{"compound": "monoclinic hafnium dioxide", "space_group": "P2₁/c, monoclinic", "system": "titanium replacing hafnium paired with fluorine replacing oxygen, O site, CN = 3 (Hf), d_avg = 2.08 Å, M = 0 μB (q = +1), 1 μB (q = 0), metastable at q = 0", "method": "r2SCAN", "remark": "the host also self-traps holes; such barriers missed their lab check, and real ones can be far lower", "classical capture barrier from the configuration-coordinate curves (hole capture at charge 0) [eV]": 1.20, "Marcus capture barrier (hole capture at charge 0) [eV]": 1.01}